Computed values

- Ir(111) with one fcc-bound O atom per four top-layer Ir atoms (2×2 periodicity), surface Ir atom (bonded to 9 Ir, and to I and Hf of the adsorbate; 1.2 Å below the adsorbate-free surface's top heavy atom) beside reacted HfI4 (split into HfI3 (on Ir and O) and I (on Ir)), coverage 0.98 × 10¹⁴ cm⁻²: r²SCAN ΔSCF on r²SCAN+rVV10 geometries (remark: its lab check passed, but had no case like this; other products may be lower) Ir 4f7/2 binding energy (referenced to the Fermi level, calibrated to one measured line) 60.42 eV, Ir 4f7/2 core-level shift with respect to the substrate line -0.39 eV, Ir 4f7/2 BE shift from the substrate line (initial-state part only) -0.46 eV, final-state relaxation term in BE(Ir 4f7/2) − BE(substrate Ir 4f7/2) 0.07 eV